Computed values

At the r2SCAN level, the (1 1 4) surface of tetragonal KAg₃Cu₄Al₈Te₁₆ [I4̄, no. 82] shows a γ_surf of 0.31 J m⁻².